{"compound": "Sr4Nb3O10", "space_group": "I4/mmm", "method": "GGA-PBEsol", "N(E) within ~0.4 eV of E_F [states/eV per atom]": 0.251}
{"compound": "Mo9PtNiCu", "space_group": "P4mm", "system": "tungsten incorporated on the molybdenum sublattice (W(Mo)) (next to 8 Mo and 4 Ni), 1/36 substitution", "method": "r2SCAN+SOC", "N(E) within ~0.4 eV of E_F [states/eV per atom]": 0.737}
{"compound": "La8RuIrPt2", "space_group": "P2/m", "system": "neutral Pt vacancy, 24-atom cell", "method": "r2SCAN+SOC", "N(E) within ~0.4 eV of E_F [states/eV per atom]": 1.060}
{"compound": "TiRuNiAl", "space_group": "F-43m", "system": "Cu substituting for Ni, 1 in 8", "method": "rev-vdW-DF2", "N(E) within ~0.4 eV of E_F [states/eV per atom]": 0.680}
{"compound": "LiIrPb2O6", "space_group": "R3", "system": "bismuth incorporated on the lead sublattice (Bi(Pb)) (site 2 of 2), 1/8 substitution", "method": "vdW-DF-C09", "N(E) within ~0.4 eV of E_F [states/eV per atom]": 0.377}
{"compound": "NbS", "space_group": "P-3m1", "method": "SCAN+rVV10", "N(E) within ~0.4 eV of E_F [states/eV per atom]": 0.579}
{"compound": "MgPd4As2", "space_group": "P1", "system": "neutral vacancy on the arsenic sublattice (V(As)) (site 2 of 4), 28-site supercell", "method": "GGA-PBEsol", "N(E) within ~0.4 eV of E_F [states/eV per atom]": 0.416}
{"compound": "NbTi5Si6", "space_group": "Immm", "system": "neutral vacancy on the silicon sublattice (V(Si)) (site 1 of 3), 24-site supercell", "method": "HSE06 hybrid DFT", "N(E) within ~0.4 eV of E_F [states/eV per atom]": 0.485}
{"compound": "BaYCuNiO5", "space_group": "P4mm", "system": "neutral vacancy on the copper sublattice (V(Cu)), 36-site supercell", "method": "GGA-PBEsol", "N(E) within ~0.4 eV of E_F [states/eV per atom]": 0.384, "degree of spin polarisation around E_F [%]": 0.41, "total spin magnetic moment of the cell [μ_B]": 0.148, "maximum local spin moment [μ_B]": 0.173}
{"compound": "RhGaO4", "space_group": "I41md", "method": "GGA-PBEsol", "N(E) within ~0.4 eV of E_F [states/eV per atom]": 0.532, "G_VRH [GPa]": 86.01, "isotropic Young's modulus in the Voigt–Reuss–Hill (VRH) scheme [GPa]": 229.1, "c11 [GPa]": 427.1, "c12 [GPa]": 61.90, "c13 [GPa]": 160.9}
{"compound": "TiMo3Se2Te6", "space_group": "P3m1", "system": "chlorine incorporated on the tellurium sublattice (Cl(Te)) (site 1 of 6), 1/18 substitution", "method": "r2SCAN+rVV10", "N(E) within ~0.4 eV of E_F [states/eV per atom]": 0.435}
{"compound": "Co2ZrSi2", "space_group": "I4/mmm", "method": "r2SCAN-L", "N(E) within ~0.4 eV of E_F [states/eV per atom]": 0.559}
{"compound": "RhCoZnGa", "space_group": "F-43m", "system": "mercury incorporated on the gallium sublattice (Hg(Ga)), 1/8 substitution", "method": "HSE06 hybrid DFT", "N(E) within ~0.4 eV of E_F [states/eV per atom]": 0.322}
{"compound": "Ti5N2", "space_group": "P-1", "method": "rev-vdW-DF2", "N(E) within ~0.4 eV of E_F [states/eV per atom]": 0.742}
{"compound": "Sc4Ge3", "space_group": "I-43d", "system": "tin incorporated on the germanium sublattice (Sn(Ge)), 8.33% Sn doping", "method": "r2SCAN meta-GGA", "N(E) within ~0.4 eV of E_F [states/eV per atom]": 0.485}
{"compound": "α-Ta2C", "system": "indium incorporated on the tantalum sublattice (In(Ta)), 1/18 substitution", "method": "AM05", "N(E) within ~0.4 eV of E_F [states/eV per atom]": 0.321}